First-principles data

Compound  Symmetry  Case  Functional  Remark  Result  observed
C-type Lu2Si2O7  -  (110) face, 10.6 Å film  DFT (PBEsol)  -  surface energy 1.07 J/m²  -
RuNiSi4  P4/mmm  (101) surface, 9.5 Å film  DFT (PBEsol)  -  mean distance to the nearest neighbour 2.333 Å; distance between the film's outermost nuclei 7.728 Å; shortest distance between two atoms 2.281 Å  -
tetragonal AgBiMo2O8  I-4  neutral Cu in an interstitial position, 24-atom cell, from the pure elements  DFT (r2SCAN)  doubtful: it includes the strain energy of another functional's geometry  formation energy 2.51 eV  -
ZrTa3C4  P21/m  (010) surface, 6.4 Å film  DFT (PBE)  -  work function 3.95 eV  -
cubic Bi5Si3  Pm-3m  -  PET-OMat-S (machine-learned potential)  -  elastic constant C11 131.2 GPa; elastic constant C12 10.87 GPa; elastic constant C44 -1.06 GPa; highest zone-centre vibration of the computed cell 127.7 cm⁻¹  -
Na3AuS2  R-3c  As substituting for S, 25% As  DFT (PBEsol)  -  computed widest gap near the Fermi level 1.612 eV; computed gap between filled and empty levels 0.000 eV  -
tetragonal WGeSi  I4mm  -  DFT (PBEsol)  without LO-TO splitting  highest zone-center phonon 372 cm⁻¹  -
orthorhombic WRuO4  Cmmm  -  MS2  -  density of states within about 0.4 eV of the Fermi level 0.381 states/eV per atom  -
monoclinic ordered In0.75Al0.25As  Cm  -  DFT (LDA)  -  shortest distance between two atoms 2.437 Å  -
CaMgGe4O10  P1  -  DFT (r2SCAN)  -  formation energy -2.22 eV per atom  -
monoclinic ordered Ge0.3Si0.7  Cm  Bi replacing Ge (site 1 of 3), 1 in 9  DFT (PBEsol)  doubtful: it includes the strain energy of another functional's geometry  substitution energy 1.44 eV  -
Si-I  -  substitutional Bi, 1 in 32  DFT (PBEsol)  -  lattice constant a 5.472 Å; mean distance from the doped site to its 4 nearest neighbours 2.642 Å; change in volume per atom 2.010 %  -
monoclinic Al  C2/m  -  vdW-DF-C09  -  density of states within about 0.4 eV of the Fermi level 0.406 states/eV per atom  -
orthorhombic ordered Hf0.75Zr0.25O2  Pmm2  N replacing O (site 3 of 6), 6.25% N  DFT (PBE)  -  net spin moment of the cell 1 μB; largest spin moment on one atom 0.714 μB  -
rhombohedral ordered Ga0.8Al0.2As  R3m  -  B3LYP  -  computed widest gap near the Fermi level 1.730 eV; computed gap between filled and empty levels 1.730 eV  Ga0.8Al0.2As (alloy, F-43m): band gap = 1.7 eV (film, host layers of quantum well solar cell)
trigonal ordered In0.5Al0.5P  P3m1  (11-20) face, 6.0 Å film  hybrid DFT (HSE06)  -  electron affinity 4.21 eV  -